First-principles data

When tin tungstate (space group I41md) is calculated with DFT-LDA (remark: doubtful: it includes the strain energy of another functional's geometry), the heat of formation is -2.06 eV per atom. As measured, SnWO4 (phase not stated) has a formation enthalpy of -1163 kJ/mol (298 K).
We ran DFT (PBEsol) on the (110) surface of zircon-type LuPO4 (space group I41/amd) (4.8 Å film) and found that its computed band-gap energy is 4.35 eV. Experiment gives bulk LuPO4 (I41/amd) a band gap of 8.27 eV (approximate).
We ran PBE+D3(BJ) on a 2D sheet of MoPI (space group P63mc) (2 layers) and found that its average nearest-neighbour interatomic distance is 2.553 angstrom, its thickness between the outermost atoms is 9.709 angstrom and its mean layer spacing is 6.220 angstrom.
We ran HSE06@PBE on an indium monoselenide(0 0 1) slab (space group Pnnm) (8.3 Å film) and found that its computed min. direct gap is 1.905 eV. When bulk InSe (rhombohedral, R3m) is measured, the smallest direct gap is 1.35 eV.
We ran MACE-MPA-0 (machine-learned potential) on Bi_Si in ordered RuGe0.75Si0.25 (space group R3) (1 in 4) and found that its substitution energy E_sub is 2.67 eV.
When Fe substituting for Pt in TaPtSe4 (space group P-3m1) (1 in 4) is calculated with rev-vdW-DF2, the cell length a is 3.578 angstrom, the length of lattice vector c is 11.71 angstrom, the ⟨d⟩ from the doped site to its 6 NNs is 2.400 angstrom and the change in cell volume per atom is -2.441 %.
We ran revPBE on Ba2ZrTiO6 (barium zirconium titanium oxide) (space group P4/mmm) and found that its average volume per atom is 14.3 Å3/atom.
We ran RPBE on a zinc tin nitride(11-20) slab (space group P3m1) (5.1 Å film) (remark: doubtful: it includes the strain energy of another functional's geometry) and found that its surface energy γ is 1.16 J m⁻².
When Au_Fe (q = 0) (next to 8 Fe and 4 Pt) in Fe-Pt-Au compound Fe6PtAu (space group P4/mmm) (32-atom cell) is calculated with DFT (PBEsol), the mean outward NN displacement Δr around the defect is 0.070 angstrom and the largest displacement of a host atom is 0.127 angstrom.
When SnSi3SSe7 (space group P1) is calculated with r²SCAN+D3(BJ) (remark: doubtful: it includes the strain energy of another functional's geometry), the heat of formation is -0.50 eV per atom.
When an ordered W0.25Mo0.75N(11-20) slab (space group P-6m2) (5.7 Å film) is calculated with DFT (PBE) (remark: doubtful: it includes the strain energy of another functional's geometry), the surface energy γ is 2.40 J m⁻².
We ran DFT (PBE) on a cinnabar-type mercury telluride(10-10) slab (17.8 Å film) and found that its surface energy γ is 0.17 J m⁻².
When Ta_Mo in cubic double perovskite barium iron molybdate (1 in 4) is calculated with DFT (PBE), the cell length a is 8.156 angstrom, the ⟨d⟩ from the doped site to its 6 NNs is 2.013 angstrom and the change in cell volume per atom is 0.601 %.
We ran HSE06@PBE on a sheet of In2SeS (space group R3m) (4 layers) (remark: doubtful) and found that its conduction band minimum below the vacuum level is 4.31 eV.
We ran DFT (PBE) on Ga_Si (site 3 of 6) in TaMoPt4Si6 (tantalum molybdenum platinum silicide) (space group Pm) (1 in 12) and found that its density of states within about 0.4 eV of the Fermi energy is 0.264 states/eV per atom.
When a 2D sheet of ordered Zr0.5Ti0.5S3 (space group Pm) (2 layers) is calculated with PET-OMat-S+D3(BJ) (machine-learned potential), the cleavage energy is 0.42 J m⁻².
When a sheet of Bi2Sb4TeSe8 is calculated with DFT (r2SCAN), the computed band-gap energy is 0.82 eV.
We ran DFT (PBE) on the (1 0 0) surface plane of WRuO4 (tungsten ruthenium oxide) (space group Cmmm) (10.1 Å film) and found that its density of states within about 0.2 eV of the Fermi energy is 0.593 states/eV per atom.
When the (110) surface of PtNiGeSi (space group P4mm) (9.4 Å film) is calculated with DFT (r2SCAN), the electron work function is 4.76 eV.
We ran LAK on a hexagonal-diamond germanium(10-10) slab (13.8 Å film, hydrogen-capped) and found that its conduction band minimum below the vacuum level is 3.35 eV.
When rhodium is calculated with DFT (r2SCAN), the cell length a is 3.804 angstrom, the density ρ is 12.41 g/cm3, the average nearest-neighbour interatomic distance is 2.690 angstrom and the closest atom–atom distance is 2.690 angstrom. In the lab, Rh (Fm-3m) shows a = 3.804 Å (fcc) and a density of 12.41 g/cm³ (ccp, 293 K).
When a nickel disilicide(1 1 1) slab (space group Fm-3m) (12.6 Å film) is calculated with DFT (PBE), the average nearest-neighbour interatomic distance is 2.337 angstrom, the separation of the film's two opposite outermost atomic planes is 10.78 angstrom and the closest atom–atom distance is 2.320 angstrom.
When the (001) surface of PdSb2 (space group Pa-3) (13.1 Å film) is calculated with DFT (PBE), the density of states within about 0.2 eV of the Fermi energy is 0.344 states/eV per atom.
When H_i (q = 0) in alpha-sodium aluminate (52-atom cell) is calculated with DFT-LDA, the net spin magnetisation per cell is 1 μ_B and the maximum spin magnetic moment on a single atom is 0.507 μ_B.
When a hexagonal tantalum disilicide(11-20) slab (8.7 Å film) is calculated with PET-OMat-S (machine-learned potential), the surface energy γ is 2.02 J m⁻².
When a B1 lead sulfide(0 0 1) slab (17.7 Å film) is calculated with hybrid DFT (HSE06), the E_vac − E_VBM is 4.68 eV. When PbS (Fm-3m) is measured, the ionisation energy is 5 eV (photoemission threshold).
We ran DFT (PBEsol) on Li_Zn in ordered Mg0.75Zn0.25O (space group Pm-3m) (1 in 8) and found that its cell length a is 4.218 angstrom, its ⟨d⟩ from the doped site to its 6 NNs is 2.151 angstrom and its change in cell volume per atom is -0.668 %.
When Cl substituting for Se (site 1 of 4) in W2MoReSe8 (space group Pmm2) (1 in 16) is calculated with vdW-DF, the density of states within about 0.4 eV of the Fermi energy is 0.381 states/eV per atom.
When an ordered Sn0.5Si2.5C(0 1 0) slab (space group Cm) (3.6 Å film) is calculated with DFT (PBE), the surface energy γ is 0.82 J m⁻².
We ran SevenNet-l3i5 (machine-learned potential) on the (001) surface of α-MoSi2 (space group I4/mmm) (15.6 Å film) and found that its surface energy γ is 1.66 J m⁻².
When Zn4CdSSe2Te2 (space group Cm) is calculated with PET-OMat-S (machine-learned potential), the Hill-averaged shear modulus G_H is 22.68 GPa, the aggregate Young's modulus Y (VRH) is 58.89 GPa, the largest normal-mode wavenumber at the simulation cell's Brillouin-zone center is 273.7 cm^-1, the ΔE_mix vs. Cm Zn5SSe2Te2 and Cm Cd5SSe2Te2 is 3.150 meV per atom, the ν_H is 0.298 and the polycrystalline longitudinal sound velocity is 3.909 km s⁻¹.
When a 2D sheet of zirconium ditelluride (space group P-3m1) (5 layers) is calculated with DFT-LDA, the density of states within about 0.2 eV of the Fermi energy is 0.343 states/eV per atom.